Computed values

* tetragonal AgBGeO$_4$ [I$\bar{4}$, no. 82]: optB86b-vdW calculated E$_g$ 1.74 eV
* tetragonal Zr$_2$NbCN$_2$ [I4/mmm, no. 139], (110) slab, thickness t = 9.0 Å: r²SCAN WF 2.48 eV